First-principles data

crystal  symmetry  system  theory  remark  change in volume [%]
Cs2PdF6  P-3m1  at p = 20 GPa  DFT (r2SCAN)  -  -26.55
alpha-GeTe  R3m  at 0.5 GPa  DFT (r2SCAN)  -  -1.658
shandite-type Ni3In2Se2  -  at p = 8 GPa  DFT (r2SCAN)  -  -7.641
scheelite-type LuVO4  I41/a  at p = 5 GPa  hybrid DFT (HSE06)  -  -2.891
Mo2Ag2Cu  I4mm  at 12 GPa  DFT (r2SCAN)  -  -5.672
HfTiSnO6  P312  at 3 GPa  DFT (r2SCAN)  -  -1.376
CdZnSn2As4  I-4  at p = 3 GPa  DFT (r2SCAN)  -  -4.496
Sr2NbO4  I4/mmm  at p = 20 GPa  DFT (r2SCAN)  -  -10.46
IrRhPt10  I4/mmm  at p = 4.5 GPa  DFT (r2SCAN)  -  -1.536
CuAu-ordered Ga0.5Al0.5As  P-4m2  at p = 8 GPa  DFT (r2SCAN)  -  -8.410
MgPb2S2Se  I4/mmm  at 8 GPa  DFT (PBEsol)  -  -10.37
CaCd2ZnSe4  R3m  at p = 2 GPa  hybrid DFT (HSE06)  -  -3.904
CdI2-type HfS2  -  at p = 3 GPa  r2SCAN+D3(BJ)  -  -6.715
Be2SSe  I-42d  at 15 GPa  DFT (r2SCAN)  -  -12.43
ordered In0.5Al0.5P  P3m1  at p = 4 GPa  DFT (r2SCAN)  -  -4.524
F  R-3m  at p = 1.5 GPa  r2SCAN+D3(BJ)  doubtful  -12.53
α-BeSO4  -  at p = 1.5 GPa  DFT (PBEsol)  -  -4.583
GaAl2P3  I-4m2  at p = 2 GPa  DFT (r2SCAN)  -  -2.088
chalcopyrite AgAlSe2  -  at p = 1 GPa  DFT (r2SCAN)  -  -1.617
SrPdCuGe2  I-4m2  at p = 4 GPa  DFT (r2SCAN)  -  -4.224
SbN9  R-3  at p = 8 GPa  r2SCAN+D3(BJ)  -  -18.53
CuSiSO2  Pmc21  at 4 GPa  r2SCAN+D3(BJ)  -  -8.178
Kr  P63/mmc  at p = 3 GPa  HSE06+D3  -  -36.56
GaB2N2P  I-4m2  at p = 3 GPa  DFT (r2SCAN)  -  -1.345